Crystal	Symmetry	Method	Result
La2ScGaO6	P2_1/c, monoclinic	r²SCAN	cell volume per atom 13 Å³/atom
Ba7Zr(BO3)6	R-3	r²SCAN+rVV10	cell volume per atom 15 Å³/atom
MgSc2O4	Fd-3m, cubic	r²SCAN	calculated bandgap 4.5 eV
Sr3Cu2O6	I4/mmm	r²SCAN	first-step weight loss due to O2 release 2.2 %
Nb4InB6S2	P-6m2	r²SCAN	shear modulus 58 GPa; modulus of elasticity 153 GPa
Li2Cd29Sn2Te32	P-4m2, tetragonal	HSE06	calculated band gap in the presence of spin-orbit coupling 1.01 eV
Co3Ni3GeP2	P-62m, hexagonal	LDA	magnetic moment per atom 0.0 μB per atom
HfCo2B2	I4/mmm	r²SCAN	cell volume per atom 10 Å³/atom